[LDA] theta-Al2Cu (I4/mcm), Ta substituting for Cu, 12.5% Ta: density of states within about 0.4 eV of the Fermi level = 0.383 states/eV per atom
[HISS] VCr3 (No. 123), neutral chromium vacancy (Vac(Cr)) (next to 8 Cr), supercell size: 32 atoms: density of states within about 0.4 eV of the Fermi level = 0.452 states/eV per atom
[r2SCAN] anti-CdI2-type dititanium oxide (No. 164), substitutional manganese on the titanium site (MnTi), on 1 of 18 sublattice sites: density of states within about 0.4 eV of the Fermi level = 0.412 states/eV per atom, spin polarisation near the Fermi level = 16.99 %, net spin moment of the cell = 3.795 μB, largest spin moment on one atom = 3.722 μB
[HISS] TiNb2Al2 (No. 127): density of states within about 0.4 eV of the Fermi level = 0.472 states/eV per atom